Calculated properties

According to r²SCAN+rVV10, Y4SbTe2S (P2/m, No. 10) has a bare intraband plasma frequency ħω_p of 3.27 eV, a lowest unscreened intraband plasma energy over electric-field directions of 2.65 eV, a lowest volume plasmon energy E_p of 15.83 eV, a solar-weighted absorptance of an optically thick sample of 58 %, a visible light transmittance of a 10 nm film of 53 % and a bandwidth of hyperbolic dispersion of 0.00 eV.
According to r2SCAN, Hf6N (P-31m) has a N quadrupolar coupling constant C_Q (absolute value) of 0.179 MHz and a highest nuclear quadrupole resonance frequency of nitrogen of 0.134 MHz.
According to r²SCAN+U+rVV10, KFe3Cl12 (R3c) has a shortest Fe–Cl bond length of 2.16 Å and a shortest K–Cl bond length of 3.10 Å.
According to r²SCAN+rVV10 shifted to the HSE06 gap, C13H8Br2ClN3O2 (P-1, No. 2) has an optical absorption edge at 1 μm⁻¹ (direct transitions only) of 2.98 eV, a theoretical offset of the absorption onset above the band gap of 0.05 eV, an optical absorption edge at 10 μm⁻¹ (direct transitions only) of 3.18 eV, a direct absorption coefficient at 589 nm of 0.00 per μm and a photovoltaic efficiency limit of a 0.5 μm film from direct optical transitions of 4.7 %.
At the r2SCAN level, CaMg5Ag6 (Immm, No. 71) shows a shortest Mg–Ag bond length of 2.83 Å and a shortest Ca–Ag bond length of 3.02 Å.
At the r²SCAN+rVV10 level, C10H8N6O7 (P-1, No. 2) shows an electron effective mass along a direction 5° from [100] of 2.5 m_0, an effective mass of electrons at an angle of 19° to the crystallographic b axis of 14 m_0 and a m_e* (19° from c*) of 19 m_0.
According to r2SCAN, Cu2AlSnSe4 (I-42m, No. 121) has a shortest Al–Se bond length of 2.40 Å, a shortest Cu–Se bond length of 2.43 Å and a shortest Sn–Se bond length of 2.75 Å.
According to r²SCAN+rVV10, HgSnS (P3m1, No. 156) has a shear modulus of 5.5 GPa, a Young's modulus E of 15.2 GPa, a Poisson coefficient of 0.38, a ρ of 6.76 g/cm^3, an inverse volume compressibility of 18.7 GPa and an A_U of 7.5.
At the r2SCAN level, AgPbRhF6 (P42nm, No. 102) shows an E_form of -1.91 eV atom⁻¹.
According to r²SCAN+rVV10, C30H14F10 (P-1, No. 2) has an E_form of -0.32 eV atom⁻¹.
At the r2SCAN level, TlZn2F5 (Cmcm, No. 63) shows a conduction-band effective mass along b of 0.79 m_0, an electron effective mass along the c axis of 0.82 m_0 and an electron mass parallel to the a-axis of 0.85 m_0.
According to r2SCAN, Nb6CP2 (P21/c, No. 14) has a CIE 1976 lightness of 79, an a* value of 1, a CIE 1976 b* coordinate of 1 and a chroma C* of 1.
At the r2SCAN level, MgCr2Se4 (Fd-3m, No. 227) shows a mean Bader charge on magnesium atoms of 1.64 e, a mean Bader charge on chromium atoms of 1.30 e and a mean Bader charge on selenium atoms of -1.06 e.
According to r2SCAN, the 121Sb Mössbauer spectrum of Y4C2BiSb (P-6m2, No. 187) has a Sb Mössbauer isomer shift with respect to InSb of -0.28 mm/s, a nuclear quadrupole coupling constant of antimony of 13.67 mm/s, a Sb-site V_zz of -31.2 ×10²¹ V/m² and an asymmetry parameter of the electric field gradient at Sb of 0.00.
According to r²SCAN+rVV10, C14H32CaN10O16 (P-1) has a convex hull distance ΔE_hull of 170 meV/atom, an atomization energy per atom of 4.47 eV atom⁻¹ and a ρ of 1.65 g/cm^3.
According to r²SCAN+rVV10, C22H36MnN6O12 (P-1) has a shortest H–O bond length of 0.97 Å, a shortest N–H bond length of 1.05 Å, a shortest H–C bond length of 1.09 Å, a shortest C–O bond length of 1.24 Å, a shortest N–C bond length of 1.33 Å and a shortest N–Mn bond length of 2.17 Å.